Simulation summary

Q: What does r²SCAN+rVV10 give for RuO$_4$/O-terminated TiN(111), O filling the next N layer, one in three O bearing H (coverage 1.08 per nm², intact) (remark: partly dissociated, with a bond stretched by over 18%; an idealized termination; a bond of the surface opens)?
A: The d$_{min}$(O_ads-Ti_surf) is 1.77 angstrom and the largest change in Ru-O bond length on adsorption is 0.327 angstrom.